Relaxed structures from a DFT study of P substituting for Al at the coincidence interface of IrAl(110) with Ta-terminated WC-type TaN(0001)

They can include metastable forms and reference structures, such as a clean host or a free molecule. Learned potentials proposed many of the starting structures, and made any amorphous part.

A periodic cell (Al53Ir54N48PTa64), relaxed in r2SCAN with the first 50 atoms held:
220
Lattice="8.9807 4.2335 0 -8.9807 8.4671 0 -0.5475 1.3397 24.128" pbc="T T T"
Ir -3.8 4.729 0.184
Ir -0.781 4.679 0.174
Ir 2.305 4.663 0.249
Al 0.721 6.828 0.224
Al 3.76 6.801 0.234
Al -5.242 6.853 0.241
Al -2.272 6.851 0.223
Ir -0.743 9.007 0.238
Ir 2.211 8.989 0.209
Al -2.178 2.548 0.258
Al 0.869 2.566 0.292
Al 3.873 2.607 0.28
Ir 5.349 4.683 0.311
Ir 8.356 4.711 0.299
Ir -6.637 8.971 0.268
Ir -3.69 8.994 0.253
Al -2.155 11.092 0.263
Al 0.787 11.089 0.253
N 6.431 4.882 20.532
N 3.621 5.139 20.525
N 0.834 5.423 20.512
N -1.95 5.707 20.502
N -4.744 5.977 20.511
N 5.324 7.54 20.527
N 2.542 7.819 20.501
N -0.244 8.087 20.492
N -3.048 8.346 20.498
N -5.87 8.606 20.514
N 1.433 10.465 20.53
N -1.383 10.711 20.544
N 0.279 13.097 20.529
N 1.943 2.751 20.558
N -0.867 3.027 20.556
N -4.211 10.957 20.553
Ta -1.684 7.385 21.946
Ta 0.398 1.987 22.042
Ta 4.907 4.146 22.007
Ta 2.093 4.402 21.99
Ta -0.686 4.708 21.983
Ta -3.432 4.993 21.979
Ta 6.559 6.486 22.028
Ta 3.816 6.78 21.996
Ta 1.089 7.094 21.966
Ta -4.498 7.653 21.966
Ta -7.346 7.911 21.991
Ta 2.78 9.493 21.986
Ta -0.026 9.739 22.005
Ta -2.857 9.975 22.02
Ta -5.717 10.211 22.03
Ta -1.227 12.38 22.002
Al -2.232 4.686 2.299
Al 0.775 4.69 2.305
Al 0.774 8.93 2.348
Al 3.757 8.924 2.322
Ir -0.699 2.571 2.403
Ir 2.307 2.566 2.432
Al 3.788 4.693 2.354
Al 6.797 4.695 2.395
Ir -6.696 6.826 2.423
Ir -3.716 6.821 2.392
Ir -0.731 6.809 2.367
Ir 2.265 6.81 2.368
Ir 5.27 6.811 2.385
Al -8.17 8.931 2.408
Al -5.182 8.934 2.399
Al -2.202 8.934 2.376
Ir -0.697 11.053 2.449
Ir -3.681 11.039 2.455
Al -2.209 2.571 4.48
Al 0.793 2.571 4.499
Al 3.784 2.57 4.521
Ir -3.711 4.69 4.476
Ir -0.716 4.688 4.468
Ir 2.281 4.687 4.488
Ir 5.275 4.688 4.516
Ir 8.275 4.687 4.535
Al -5.206 6.803 4.511
Al -2.216 6.801 4.484
Al 0.779 6.801 4.468
Al 3.772 6.802 4.469
Ir -6.695 8.918 4.541
Ir -3.702 8.914 4.532
Ir -0.711 8.914 4.509
Ir 2.279 8.92 4.492
Al -2.201 11.035 4.531
Al 0.79 11.036 4.526
Ir -0.709 2.564 6.593
Ir 2.278 2.561 6.627
Al -2.207 4.681 6.579
Al 0.782 4.682 6.583
Al 3.78 4.681 6.622
Al 6.767 4.678 6.627
Ir -6.705 6.795 6.641
Ir -3.709 6.798 6.617
Ir -0.714 6.801 6.588
Ir 2.282 6.797 6.582
Ir 5.274 6.797 6.582
Al -5.208 8.908 6.649
Al -2.214 8.91 6.635
Al 0.786 8.914 6.618
Al 3.778 8.915 6.598
Ir -3.715 11.027 6.636
Ir -0.714 11.022 6.639
Al -8.205 8.908 6.657
Al -2.199 2.567 8.691
Ir -3.693 4.658 8.674
Ir -0.707 4.676 8.662
Ir 2.266 4.687 8.69
Ir 5.281 4.681 8.719
Ir 8.253 4.675 8.723
Al -2.199 6.79 8.735
Al 0.797 6.793 8.713
Al 3.789 6.789 8.712
Ir -0.716 8.908 8.73
Ir 2.289 8.895 8.703
Al -2.244 11.008 8.749
Al 0.762 2.555 8.756
Al 3.745 2.561 8.781
Al -5.211 6.782 8.788
Ir -6.713 8.903 8.759
Ir -3.725 8.909 8.755
Al 0.754 11.02 8.826
Al -2.159 4.671 10.848
Ir -3.649 6.741 10.819
Ir 5.333 6.721 10.833
Ir -0.646 6.766 10.81
Ir 2.337 6.81 10.849
Al 0.823 8.873 10.835
Al 3.87 8.882 10.835
Ir -0.783 2.537 10.865
Ir 2.193 2.6 10.895
Al 0.755 4.674 10.869
Al 3.662 4.697 10.875
Ir -6.734 6.737 10.905
Al -8.23 8.914 10.886
Al -5.229 8.891 10.896
Al -2.195 8.87 10.881
Ir -3.8 11.148 10.893
Ir -0.929 11.126 10.913
P 6.585 4.66 11.196
Ta 0.539 2.074 13.244
Ta -0.676 4.707 13.246
Ta -3.508 4.943 13.241
Ta 6.68 6.558 13.245
Ta 3.818 6.775 13.217
Ta 0.955 7.025 13.198
Ta -1.846 7.298 13.22
Ta 5.018 4.209 13.3
Ta 2.185 4.474 13.26
Ta -4.572 7.595 13.254
Ta -7.315 7.91 13.295
Ta 2.668 9.447 13.255
Ta -0.1 9.775 13.253
Ta -2.842 10.039 13.276
Ta -5.628 10.297 13.258
Ta -1.116 12.436 13.314
N 1.993 2.795 14.719
N -0.826 3.042 14.713
N 3.665 5.169 14.74
N 0.834 5.43 14.717
N -1.986 5.684 14.718
N -4.787 5.944 14.72
N 5.332 7.523 14.704
N 2.509 7.787 14.684
N -0.293 8.075 14.683
N -3.081 8.355 14.72
N -5.864 8.627 14.747
N 1.411 10.468 14.734
N -1.38 10.752 14.747
N -4.181 11.014 14.743
N 6.491 4.912 14.751
N -8.657 8.894 14.761
Ta 1.03 7.097 16.145
Ta 0.484 2.08 16.179
Ta 4.974 4.194 16.189
Ta 2.159 4.455 16.168
Ta -0.652 4.716 16.157
Ta -3.46 4.976 16.156
Ta 6.653 6.571 16.174
Ta 3.84 6.831 16.158
Ta -1.772 7.364 16.15
Ta -4.573 7.63 16.166
Ta -7.372 7.899 16.187
Ta 2.717 9.475 16.161
Ta -0.083 9.747 16.166
Ta -2.885 10.017 16.178
Ta -5.689 10.283 16.18
Ta -1.195 12.399 16.197
N 1.97 2.781 17.636
N -0.84 3.044 17.631
N 6.461 4.899 17.643
N 3.65 5.159 17.631
N 0.843 5.424 17.615
N -1.961 5.689 17.61
N -4.764 5.955 17.613
N 5.334 7.54 17.621
N 2.531 7.806 17.609
N -0.271 8.075 17.605
N -3.075 8.341 17.614
N -5.88 8.606 17.63
N -8.688 8.871 17.643
N 1.413 10.457 17.623
N -1.391 10.722 17.633
N -4.201 10.986 17.639
Ta 0.467 2.066 19.099
Ta 4.956 4.179 19.098
Ta 2.148 4.443 19.085
Ta -0.653 4.71 19.075
Ta -3.453 4.979 19.071
Ta 6.64 6.564 19.091
Ta 3.838 6.829 19.076
Ta 1.04 7.098 19.061
Ta -1.759 7.366 19.057
Ta -4.565 7.63 19.071
Ta -7.377 7.894 19.09
Ta 2.728 9.482 19.073
Ta -0.075 9.748 19.079
Ta -2.885 10.009 19.088
Ta -5.7 10.27 19.095
Ta -1.211 12.387 19.1

A periodic cell (Al53Ir54N48PTa64), relaxed in r2SCAN with the first 50 atoms held:
220
Lattice="8.9807 4.2335 0 -8.9807 8.4671 0 -0.5475 1.3397 24.128" pbc="T T T"
Ir -3.8 4.729 0.184
Ir -0.781 4.679 0.174
Ir 2.305 4.663 0.249
Al 0.721 6.828 0.224
Al 3.76 6.801 0.234
Al -5.242 6.853 0.241
Al -2.272 6.851 0.223
Ir -0.743 9.007 0.238
Ir 2.211 8.989 0.209
Al -2.178 2.548 0.258
Al 0.869 2.566 0.292
Al 3.873 2.607 0.28
Ir 5.349 4.683 0.311
Ir 8.356 4.711 0.299
Ir -6.637 8.971 0.268
Ir -3.69 8.994 0.253
Al -2.155 11.092 0.263
Al 0.787 11.089 0.253
N 6.431 4.882 20.532
N 3.621 5.139 20.525
N 0.834 5.423 20.512
N -1.95 5.707 20.502
N -4.744 5.977 20.511
N 5.324 7.54 20.527
N 2.542 7.819 20.501
N -0.244 8.087 20.492
N -3.048 8.346 20.498
N -5.87 8.606 20.514
N 1.433 10.465 20.53
N -1.383 10.711 20.544
N 0.279 13.097 20.529
N 1.943 2.751 20.558
N -0.867 3.027 20.556
N -4.211 10.957 20.553
Ta -1.684 7.385 21.946
Ta 0.398 1.987 22.042
Ta 4.907 4.146 22.007
Ta 2.093 4.402 21.99
Ta -0.686 4.708 21.983
Ta -3.432 4.993 21.979
Ta 6.559 6.486 22.028
Ta 3.816 6.78 21.996
Ta 1.089 7.094 21.966
Ta -4.498 7.653 21.966
Ta -7.346 7.911 21.991
Ta 2.78 9.493 21.986
Ta -0.026 9.739 22.005
Ta -2.857 9.975 22.02
Ta -5.717 10.211 22.03
Ta -1.227 12.38 22.002
Al -2.217 4.701 2.301
Al 0.788 4.705 2.306
Al 0.789 8.948 2.349
Al 3.772 8.939 2.322
Ir -0.684 2.588 2.406
Ir 2.323 2.583 2.432
Al 3.804 4.71 2.356
Al 6.812 4.713 2.397
Ir -6.681 6.845 2.42
Ir -3.7 6.838 2.39
Ir -0.717 6.826 2.368
Ir 2.279 6.826 2.363
Ir 5.287 6.826 2.385
Al -8.155 8.949 2.411
Al -5.166 8.953 2.4
Al -2.188 8.954 2.378
Ir -3.663 11.058 2.456
Ir -0.682 11.072 2.452
Al -2.178 2.598 4.492
Al 0.819 2.602 4.507
Al 3.819 2.603 4.525
Ir -3.678 4.714 4.474
Ir -0.687 4.716 4.475
Ir 2.308 4.719 4.48
Ir 5.311 4.719 4.52
Ir 8.304 4.721 4.544
Al -5.173 6.832 4.5
Al -2.185 6.831 4.483
Al 0.808 6.83 4.468
Al 3.804 6.83 4.471
Ir -3.671 8.948 4.532
Ir -0.682 8.948 4.512
Ir 2.309 8.946 4.479
Ir -6.663 8.952 4.538
Al -2.172 11.07 4.542
Al 0.815 11.068 4.526
Ir -0.668 2.599 6.621
Ir 2.32 2.619 6.614
Al -2.164 4.719 6.587
Al 0.822 4.724 6.592
Al 3.813 4.724 6.609
Ir -6.657 6.825 6.608
Ir -3.663 6.838 6.601
Ir -0.67 6.843 6.588
Ir 2.324 6.838 6.572
Ir 5.321 6.829 6.594
Al 3.827 8.95 6.588
Al -2.168 8.959 6.64
Al 0.83 8.955 6.611
Ir -3.666 11.077 6.649
Al 6.824 4.718 6.668
Al -8.156 8.954 6.659
Al -5.167 8.956 6.652
Ir -0.669 11.076 6.658
Al -2.162 2.608 8.748
Ir -3.638 4.719 8.665
Ir -0.66 4.733 8.677
Ir 5.301 4.732 8.739
Ir 2.322 4.752 8.687
Al -5.134 6.841 8.747
Al -2.14 6.845 8.725
Al 0.847 6.848 8.711
Al 3.836 6.851 8.72
Ir 2.348 8.936 8.674
Ir -6.627 8.956 8.706
Ir -3.651 8.96 8.739
Ir -0.65 8.955 8.723
Al 0.869 2.601 8.765
Al 3.793 2.601 8.8
Ir 8.342 4.734 8.797
Al -2.188 11.076 8.815
Al 0.884 11.084 8.787
Ir -0.647 2.68 10.841
Ir -6.555 6.752 10.837
Ir -3.577 6.835 10.816
Ir -0.592 6.858 10.831
Al 3.911 8.986 10.839
Ir -0.63 11.022 10.841
Ir 2.272 2.72 10.921
Al 6.615 4.736 10.924
Al -2.128 4.756 10.859
Al 0.823 4.782 10.863
Al 3.745 4.756 10.884
Ir 2.369 6.885 10.854
Ir 5.315 6.903 10.872
Al -5.243 8.945 10.861
Al -2.137 8.931 10.867
Al 0.915 8.946 10.851
Ir -3.764 11.081 10.943
P -8.86 8.941 11.338
Ta -0.663 4.69 13.248
Ta -3.514 4.934 13.242
Ta 6.677 6.527 13.242
Ta 3.823 6.769 13.22
Ta 0.957 7.008 13.206
Ta -1.871 7.261 13.211
Ta -4.64 7.55 13.227
Ta -7.366 7.897 13.199
Ta 2.64 9.438 13.247
Ta 0.529 2.074 13.252
Ta 5.018 4.202 13.306
Ta 2.195 4.468 13.267
Ta -0.177 9.734 13.273
Ta -2.905 10.005 13.277
Ta -5.654 10.285 13.27
Ta -1.213 12.369 13.353
N 1.98 2.787 14.727
N -0.831 3.031 14.718
N 3.655 5.161 14.748
N 0.831 5.415 14.725
N -1.995 5.664 14.714
N -4.81 5.926 14.714
N 5.328 7.507 14.696
N 2.495 7.775 14.684
N -0.318 8.041 14.685
N -3.115 8.318 14.707
N -5.905 8.602 14.718
N -8.696 8.871 14.735
N 1.375 10.446 14.712
N 6.466 4.903 14.782
N -1.413 10.702 14.775
N -4.201 10.997 14.751
Ta 1.018 7.083 16.146
Ta -1.791 7.345 16.147
Ta 0.471 2.064 16.178
Ta 4.959 4.181 16.196
Ta 2.149 4.445 16.174
Ta -0.661 4.702 16.159
Ta -3.473 4.963 16.152
Ta 6.642 6.56 16.176
Ta 3.83 6.822 16.159
Ta -4.596 7.613 16.155
Ta -7.394 7.884 16.162
Ta 2.7 9.464 16.154
Ta -0.1 9.728 16.17
Ta -2.907 9.995 16.183
Ta -5.708 10.266 16.178
Ta -1.214 12.381 16.205
N 1.96 2.771 17.637
N -0.847 3.035 17.632
N 6.451 4.89 17.649
N 3.641 5.153 17.636
N 0.834 5.415 17.618
N -1.971 5.678 17.609
N -4.775 5.946 17.609
N 5.326 7.532 17.622
N 2.521 7.799 17.609
N -0.282 8.063 17.606
N -3.09 8.326 17.612
N -5.896 8.592 17.621
N -8.698 8.859 17.638
N 1.402 10.448 17.617
N -1.404 10.709 17.637
N -4.214 10.973 17.641
Ta 0.462 2.061 19.098
Ta 4.951 4.174 19.1
Ta 2.144 4.438 19.086
Ta -0.658 4.705 19.076
Ta -3.459 4.975 19.07
Ta 6.635 6.559 19.093
Ta 3.833 6.825 19.076
Ta 1.035 7.093 19.061
Ta -1.765 7.36 19.056
Ta -4.572 7.625 19.067
Ta -7.383 7.888 19.084
Ta 2.722 9.478 19.07
Ta -0.081 9.742 19.079
Ta -2.892 10.002 19.089
Ta -5.706 10.263 19.094
Ta -1.216 12.381 19.101

A periodic cell (Al53Ir54N48PTa64), relaxed in r2SCAN with the first 50 atoms held:
220
Lattice="8.9807 4.2335 0 -8.9807 8.4671 0 -0.5475 1.3397 24.128" pbc="T T T"
Ir -3.8 4.729 0.184
Ir -0.781 4.679 0.174
Ir 2.305 4.663 0.249
Al 0.721 6.828 0.224
Al 3.76 6.801 0.234
Al -5.242 6.853 0.241
Al -2.272 6.851 0.223
Ir -0.743 9.007 0.238
Ir 2.211 8.989 0.209
Al -2.178 2.548 0.258
Al 0.869 2.566 0.292
Al 3.873 2.607 0.28
Ir 5.349 4.683 0.311
Ir 8.356 4.711 0.299
Ir -6.637 8.971 0.268
Ir -3.69 8.994 0.253
Al -2.155 11.092 0.263
Al 0.787 11.089 0.253
N 6.431 4.882 20.532
N 3.621 5.139 20.525
N 0.834 5.423 20.512
N -1.95 5.707 20.502
N -4.744 5.977 20.511
N 5.324 7.54 20.527
N 2.542 7.819 20.501
N -0.244 8.087 20.492
N -3.048 8.346 20.498
N -5.87 8.606 20.514
N 1.433 10.465 20.53
N -1.383 10.711 20.544
N 0.279 13.097 20.529
N 1.943 2.751 20.558
N -0.867 3.027 20.556
N -4.211 10.957 20.553
Ta -1.684 7.385 21.946
Ta 0.398 1.987 22.042
Ta 4.907 4.146 22.007
Ta 2.093 4.402 21.99
Ta -0.686 4.708 21.983
Ta -3.432 4.993 21.979
Ta 6.559 6.486 22.028
Ta 3.816 6.78 21.996
Ta 1.089 7.094 21.966
Ta -4.498 7.653 21.966
Ta -7.346 7.911 21.991
Ta 2.78 9.493 21.986
Ta -0.026 9.739 22.005
Ta -2.857 9.975 22.02
Ta -5.717 10.211 22.03
Ta -1.227 12.38 22.002
Al -2.226 4.688 2.3
Al 0.779 4.692 2.306
Al 3.762 8.927 2.323
Ir -0.693 2.574 2.404
Ir 2.312 2.57 2.435
Al 3.792 4.697 2.354
Al 6.803 4.699 2.396
Ir -6.692 6.83 2.424
Ir -3.71 6.825 2.389
Ir -0.725 6.813 2.367
Ir 2.269 6.814 2.369
Ir 5.275 6.813 2.381
Al -8.164 8.935 2.412
Al -5.177 8.939 2.401
Al -2.197 8.94 2.378
Al 0.778 8.935 2.351
Ir -3.675 11.043 2.454
Ir -0.691 11.058 2.451
Al -2.199 2.576 4.483
Al 0.802 2.575 4.511
Al 3.796 2.575 4.528
Ir -3.699 4.692 4.466
Ir -0.703 4.69 4.471
Ir 2.288 4.692 4.49
Ir 5.285 4.696 4.507
Ir 8.286 4.696 4.539
Al -5.195 6.81 4.506
Al -2.201 6.807 4.479
Al 0.788 6.807 4.471
Al 3.783 6.809 4.471
Ir -6.683 8.926 4.548
Ir -3.691 8.923 4.53
Ir -0.702 8.924 4.514
Ir 2.287 8.929 4.493
Al -2.191 11.044 4.534
Al 0.796 11.046 4.535
Ir -0.698 2.564 6.611
Ir 2.293 2.565 6.641
Al -2.19 4.685 6.579
Al 0.796 4.688 6.593
Al 3.783 4.69 6.61
Al 6.773 4.687 6.626
Ir -6.685 6.808 6.644
Ir -3.689 6.794 6.588
Ir -0.698 6.808 6.585
Ir 2.294 6.807 6.583
Ir 5.289 6.802 6.579
Al -2.203 8.924 6.645
Al 0.798 8.925 6.624
Al 3.797 8.921 6.592
Ir -3.699 11.05 6.631
Al -8.174 8.916 6.679
Al -5.192 8.92 6.66
Ir -0.704 11.04 6.651
Al -2.199 2.577 8.736
Ir -3.671 4.667 8.654
Ir -0.689 4.693 8.67
Ir 2.286 4.694 8.697
Ir 5.267 4.704 8.712
Ir 8.243 4.681 8.749
Al -5.127 6.807 8.745
Al -2.174 6.802 8.724
Al 0.816 6.807 8.715
Al 3.801 6.807 8.715
Ir -3.67 8.912 8.703
Ir -0.688 8.914 8.727
Ir 2.318 8.905 8.695
Al 3.813 2.549 8.794
Al 0.777 2.563 8.767
Ir -6.668 8.916 8.808
Al -2.238 11.019 8.821
Al 0.774 11.03 8.81
Ir -6.591 6.692 10.786
Ir -3.599 6.739 10.803
Ir -0.622 6.814 10.828
Ir 2.342 6.825 10.848
Al 0.853 8.893 10.84
Al 3.885 8.908 10.847
Ir -0.752 2.638 10.88
Ir 2.253 2.627 10.866
Al -2.152 4.729 10.851
Al 0.785 4.713 10.867
Al 3.741 4.728 10.875
Al 6.664 4.697 10.899
Ir 5.291 6.85 10.866
Al -8.464 8.916 10.925
Al -2.261 8.882 10.857
Ir -0.798 10.992 10.947
Ir -3.787 11.109 10.948
P -6.008 8.845 11.333
Ta -0.669 4.707 13.244
Ta -3.51 4.954 13.242
Ta 6.681 6.54 13.232
Ta 3.818 6.777 13.216
Ta 0.96 7.017 13.203
Ta -1.862 7.286 13.212
Ta -4.59 7.613 13.183
Ta 0.535 2.068 13.255
Ta 5.041 4.232 13.286
Ta 2.195 4.465 13.255
Ta -7.388 7.885 13.313
Ta 2.628 9.467 13.251
Ta -0.124 9.741 13.272
Ta -2.858 10.04 13.283
Ta -5.617 10.307 13.27
Ta -1.14 12.416 13.318
N 1.997 2.798 14.728
N -0.82 3.036 14.703
N 3.667 5.172 14.738
N 0.838 5.424 14.718
N -1.989 5.679 14.714
N -4.798 5.953 14.701
N 5.326 7.526 14.693
N 2.504 7.789 14.681
N -0.305 8.056 14.693
N -3.096 8.343 14.711
N -5.888 8.621 14.722
N -4.177 11.016 14.744
N 6.486 4.917 14.762
N -8.675 8.89 14.778
N 1.392 10.444 14.753
N -1.388 10.743 14.755
Ta -3.466 4.976 16.149
Ta 1.026 7.093 16.145
Ta -1.782 7.357 16.148
Ta -4.582 7.629 16.149
Ta 0.482 2.078 16.181
Ta 4.971 4.196 16.187
Ta 2.16 4.454 16.168
Ta -0.654 4.712 16.154
Ta 6.65 6.572 16.169
Ta 3.837 6.832 16.154
Ta -7.38 7.895 16.189
Ta 2.713 9.474 16.158
Ta -0.092 9.739 16.176
Ta -2.892 10.01 16.18
Ta -5.693 10.28 16.18
Ta -1.202 12.396 16.201
N 1.968 2.78 17.637
N -0.842 3.043 17.63
N 6.457 4.899 17.645
N 3.648 5.16 17.631
N 0.84 5.421 17.615
N -1.965 5.686 17.608
N -4.768 5.955 17.609
N 5.331 7.54 17.618
N 2.528 7.805 17.609
N -0.276 8.069 17.607
N -3.082 8.336 17.611
N -5.884 8.603 17.626
N -8.693 8.87 17.646
N 1.41 10.454 17.625
N -1.397 10.719 17.637
N -4.204 10.984 17.639
Ta 0.465 2.066 19.099
Ta 4.955 4.179 19.097
Ta 2.147 4.442 19.084
Ta -0.655 4.71 19.074
Ta -3.455 4.979 19.068
Ta 6.638 6.564 19.09
Ta 3.837 6.829 19.074
Ta 1.039 7.097 19.06
Ta -1.762 7.364 19.056
Ta -4.567 7.629 19.067
Ta -7.379 7.893 19.09
Ta 2.727 9.481 19.071
Ta -0.078 9.746 19.081
Ta -2.888 10.007 19.088
Ta -5.701 10.269 19.094
Ta -1.213 12.386 19.101

A periodic cell (Al53Ir54N48PTa64), relaxed in r2SCAN with the first 50 atoms held:
220
Lattice="8.9807 4.2335 0 -8.9807 8.4671 0 -0.5475 1.3397 24.128" pbc="T T T"
Ir -3.8 4.729 0.184
Ir -0.781 4.679 0.174
Ir 2.305 4.663 0.249
Al 0.721 6.828 0.224
Al 3.76 6.801 0.234
Al -5.242 6.853 0.241
Al -2.272 6.851 0.223
Ir -0.743 9.007 0.238
Ir 2.211 8.989 0.209
Al -2.178 2.548 0.258
Al 0.869 2.566 0.292
Al 3.873 2.607 0.28
Ir 5.349 4.683 0.311
Ir 8.356 4.711 0.299
Ir -6.637 8.971 0.268
Ir -3.69 8.994 0.253
Al -2.155 11.092 0.263
Al 0.787 11.089 0.253
N 6.431 4.882 20.532
N 3.621 5.139 20.525
N 0.834 5.423 20.512
N -1.95 5.707 20.502
N -4.744 5.977 20.511
N 5.324 7.54 20.527
N 2.542 7.819 20.501
N -0.244 8.087 20.492
N -3.048 8.346 20.498
N -5.87 8.606 20.514
N 1.433 10.465 20.53
N -1.383 10.711 20.544
N 0.279 13.097 20.529
N 1.943 2.751 20.558
N -0.867 3.027 20.556
N -4.211 10.957 20.553
Ta -1.684 7.385 21.946
Ta 0.398 1.987 22.042
Ta 4.907 4.146 22.007
Ta 2.093 4.402 21.99
Ta -0.686 4.708 21.983
Ta -3.432 4.993 21.979
Ta 6.559 6.486 22.028
Ta 3.816 6.78 21.996
Ta 1.089 7.094 21.966
Ta -4.498 7.653 21.966
Ta -7.346 7.911 21.991
Ta 2.78 9.493 21.986
Ta -0.026 9.739 22.005
Ta -2.857 9.975 22.02
Ta -5.717 10.211 22.03
Ta -1.227 12.38 22.002
Al -2.232 4.691 2.296
Al 0.776 4.694 2.302
Al 0.776 8.935 2.346
Al 3.754 8.928 2.318
Ir -0.699 2.576 2.408
Ir 2.306 2.57 2.436
Al 3.788 4.697 2.354
Al 6.796 4.7 2.395
Ir -6.697 6.83 2.427
Ir -3.717 6.825 2.396
Ir -0.731 6.814 2.371
Ir 2.264 6.814 2.369
Ir 5.27 6.815 2.386
Al -8.17 8.935 2.409
Al -5.185 8.939 2.396
Al -2.204 8.939 2.373
Ir -3.681 11.044 2.46
Ir -0.698 11.058 2.456
Al -2.209 2.575 4.483
Al 0.792 2.578 4.507
Al 3.783 2.579 4.528
Ir -3.714 4.699 4.473
Ir -0.714 4.697 4.471
Ir 2.277 4.696 4.49
Ir 5.276 4.697 4.522
Ir 8.272 4.696 4.545
Al -5.2 6.81 4.521
Al -2.217 6.808 4.482
Al 0.775 6.809 4.476
Al 3.772 6.81 4.468
Ir -6.694 8.925 4.545
Ir -3.706 8.92 4.532
Ir -0.71 8.92 4.513
Ir 2.278 8.928 4.494
Al -2.203 11.047 4.536
Al 0.786 11.045 4.528
Al -2.212 4.658 6.538
Ir -0.712 2.573 6.617
Ir 2.276 2.573 6.635
Al 0.783 4.694 6.588
Al 3.769 4.691 6.612
Al 6.764 4.688 6.641
Ir -6.707 6.804 6.636
Ir -0.743 6.812 6.615
Ir 2.281 6.811 6.581
Ir 5.271 6.806 6.593
Al -5.211 8.921 6.65
Al 0.782 8.923 6.617
Al 3.781 8.93 6.592
Al -2.219 8.958 6.597
Ir -3.715 11.042 6.649
Ir -3.673 6.812 6.653
Al -8.203 8.921 6.654
Ir -0.716 11.033 6.663
Ir -3.67 4.707 8.648
Ir -0.75 4.751 8.646
Al -2.211 2.577 8.743
Ir 2.273 4.7 8.692
Ir 5.253 4.7 8.726
Al 0.861 6.803 8.714
Al 3.801 6.822 8.721
Ir -0.765 8.84 8.716
Ir -3.702 8.89 8.729
Ir 2.288 8.913 8.694
Al 0.762 2.587 8.768
Al 3.757 2.556 8.797
Ir 8.243 4.687 8.754
Al -5.26 6.807 8.768
P -2.157 6.801 8.777
Ir -6.727 8.921 8.755
Al -2.245 11.027 8.823
Al 0.746 11.019 8.826
Ir -3.577 6.748 10.706
Ir -0.671 6.763 10.765
Ir 2.338 6.833 10.85
Al 0.831 8.879 10.848
Al 3.865 8.939 10.84
Ir -0.742 2.627 10.872
Ir 2.205 2.622 10.902
Al -2.157 4.658 10.903
Al 0.787 4.712 10.872
Al 3.729 4.714 10.883
Al 6.694 4.717 10.902
Ir -6.702 6.754 10.88
Ir 5.28 6.853 10.863
Al -8.266 8.927 10.901
Al -5.237 8.898 10.88
Al -2.205 8.912 10.921
Ir -0.806 11.026 10.943
Ir -3.813 11.071 10.931
Ta 0.539 2.068 13.242
Ta -0.665 4.708 13.246
Ta -3.517 4.947 13.233
Ta 6.682 6.536 13.23
Ta 3.819 6.772 13.219
Ta 0.957 7.023 13.205
Ta -1.837 7.299 13.219
Ta -4.574 7.585 13.239
Ta 5.042 4.215 13.286
Ta 2.193 4.473 13.26
Ta -7.314 7.898 13.285
Ta 2.663 9.435 13.261
Ta -0.107 9.753 13.272
Ta -2.853 10.03 13.283
Ta -5.633 10.288 13.257
Ta -1.118 12.42 13.304
N 1.997 2.793 14.717
N -0.823 3.04 14.706
N 3.67 5.168 14.737
N 0.839 5.425 14.722
N -1.984 5.679 14.713
N -4.791 5.941 14.718
N 5.331 7.522 14.694
N 2.506 7.782 14.692
N -0.296 8.064 14.695
N -3.082 8.343 14.72
N -5.863 8.617 14.741
N 1.408 10.462 14.738
N -4.18 11.011 14.738
N 6.496 4.912 14.752
N -8.657 8.888 14.755
N -1.382 10.744 14.751
Ta 1.03 7.092 16.149
Ta 0.485 2.076 16.175
Ta 4.976 4.192 16.183
Ta 2.162 4.452 16.166
Ta -0.652 4.711 16.155
Ta -3.461 4.973 16.151
Ta 6.654 6.569 16.167
Ta 3.842 6.828 16.157
Ta -1.774 7.358 16.152
Ta -4.574 7.626 16.163
Ta -7.372 7.896 16.183
Ta 2.716 9.472 16.162
Ta -0.084 9.743 16.172
Ta -2.886 10.012 16.179
Ta -5.688 10.279 16.177
Ta -1.195 12.397 16.193
N 1.971 2.779 17.634
N -0.839 3.041 17.628
N 6.462 4.897 17.641
N 3.651 5.157 17.63
N 0.843 5.42 17.616
N -1.962 5.685 17.608
N -4.764 5.953 17.612
N 5.335 7.538 17.619
N 2.531 7.803 17.611
N -0.272 8.071 17.608
N -3.077 8.337 17.614
N -5.88 8.604 17.627
N -8.688 8.869 17.64
N 1.413 10.455 17.624
N -1.392 10.721 17.634
N -4.201 10.983 17.637
Ta 0.467 2.065 19.097
Ta 4.957 4.178 19.096
Ta 2.149 4.441 19.084
Ta -0.653 4.709 19.074
Ta -3.453 4.978 19.07
Ta 6.64 6.562 19.089
Ta 3.839 6.828 19.075
Ta 1.04 7.096 19.062
Ta -1.759 7.364 19.057
Ta -4.565 7.629 19.07
Ta -7.377 7.893 19.089
Ta 2.728 9.481 19.073
Ta -0.075 9.747 19.08
Ta -2.886 10.008 19.088
Ta -5.7 10.269 19.094
Ta -1.211 12.386 19.099
